Cu2ZnGeTe4 (I-42m) was studied in DFT-HSE06, where its average volume per atom equals 27.5 Å³ per atom.
TiMo3S6Te2 (P3m1) was studied in HSE06+D3(BJ), where its calculated band gap equals 0.00 eV.
triclinic NiSe6I2 (P-1) was studied in r2SCAN+rVV10, where its CBM effective mass equals 0.67 m_0.
orthorhombic Hf3VSi4 (Pmmm) was studied in DFT-HSE06, where its average volume per atom equals 16.5 Å³ per atom.
Within DFT-r2SCAN, tetragonal Ti2ZrNi (P4/mmm) is found to have a D_calc of 6.162 g/cc, an average nearest-neighbour interatomic distance of 2.708 angstrom, an a of 3.061 angstrom, a unit cell dimension c of 7.066 angstrom and an average Zr-site bond length (14 nearest neighbors) of 3.091 angstrom.
trigonal MgCd2Sb2 (P-3m1) (on the lattice of MgCd2As2) was studied in DFT-r2SCAN, where its density of states within about 0.2 eV of the Fermi energy equals 0.132 states/eV per atom.
cubic ordered BaZr0.5Ti0.5O3 (Fm-3m) was studied in r2SCAN+rVV10, where its calculated minimum direct band gap equals 2.801 eV.
Within r2SCAN+D3(BJ)-ATM, Ba2Y2Ag2S4TeSe (Amm2) is found to have a CBM effective mass of 0.82 m_0.
Within DFT-HSE06, Zn2SeTe (R-3m) is found to have a ΔE_f of -0.39 eV per atom.
trigonal SrMgAu2Ge2 (P-3m1) was studied in SCAN, where its average volume per atom equals 20.6 Å³ per atom.
tetragonal W2GaP (P4mm) was studied in DFT-HSE06, where its Debye temperature from elastic constants equals 449.6 K.
Within DFT-r2SCAN, Al5As4Sb (I-4m2) (-1% uniaxial strain along [001]) is found to have a lowest zone-centre optic mode frequency (negative when imaginary) of 64.68 cm^-1, a lattice thermal conductivity at 300 K, averaged over x, y and z of 47.90 W/m·K, a lattice thermal conductivity κ_⊥ (normal to c) at 300 K of 57.21 W/m·K and a direction-averaged lattice contribution to the thermal conductivity at 300 K with every element isotopically pure of 48.42 W/m·K.